Calculated properties

r2SCAN+rVV10, averaged at 300 K run on CsCd4As2I3 (C2) finished: direction-averaged hole mass = 0.94 m_e
r2SCAN+rVV10 run on WNb₂O₇F (Cmmm) finished: atomic volume = 11.8 Å^3/atom
HSE06 hybrid DFT run on AuNaI₂ (Pmmn) finished: net spin moment = 0.00 μ_B/atom
HSE06 hybrid DFT run on Hg₃S₃O₄ (Cm) finished: theoretical Eg^dir = 3.40 eV
r2SCAN meta-GGA run on NbCo2P3 (P-6m2) finished: calculated density = 6.41 g cm⁻³, crystal binding energy relative to isolated atoms = 5.00 eV/atom, density of states at the Fermi level = 0.568 per eV per atom
the Bethe-Salpeter equation (on r2SCAN's bands) run on double perovskite AlSr₂SbO₆ finished: S1 exciton binding energy (BSE) = 0.325 eV, ΔEST = 62.1 meV
an optimally tuned hybrid (PBE-based) run on KNO (C2/m) finished: theoretical energy difference ΔEg between the smallest direct and fundamental band gaps using the optimally tuned (OT) hybrid = 0.34 eV, tuned percentage of short-range HF exchange = 39.0 %, ⟨r²⟩ − ⟨r⟩² of the Wannier function used for tuning = 3.22 Å²
r2SCAN, of the electrons alone run on SrThBr6 (Pmma) finished: birefringence δ = 0.140, refractive index (RI) = 2.038
r2SCAN meta-GGA run on Li6SrRh (R-3m) finished: net spin moment = 0.00 μ_B/atom
DFT (PBEsol) run on B2 iron rhodium finished: formation energy from the elements = 0.00 eV/atom
r2SCAN+rVV10 run on Sc₂Ba₃O₅Cl₂ (I4/mmm) finished: calculated density = 5.03 g cm⁻³, energy above the convex hull of competing phases = -21 meV/atom, crystal binding energy relative to isolated atoms = 6.12 eV/atom
r2SCAN+rVV10, for the best-conducting or the mean polarisation run on SbAs (antimony arsenide) (R3m) finished: energy of the lowest-lying plasmon mode for the most conducting or the mean polarization = 17.28 eV
r2SCAN meta-GGA run on CdNaKO₂ (C2/c) finished: net spin moment = 0.00 μ_B/atom
DFT (PBEsol) run on Ir₃CaB₄ (P6₃/m) finished: atomic volume = 10.9 Å^3/atom
r2SCAN meta-GGA run on OsBaNaH₇ (C222₁) finished: electronic part of the relative permittivity (εel) = 3.36, lowest zone-center optical phonon frequency = 38 cm^-1, highest Γ-point phonon frequency including LO–TO splitting = 2103 cm^-1, mean wavenumber of the polar vibrational modes = 102 cm^-1
r2SCAN, static, by perturbation theory run on TcLuSrH₆ (P6₃mc) finished: powder-averaged static SHG coefficient = 17.52 pm/V, maximum static SHG coefficient for parallel polarizations = 19.95 pm/V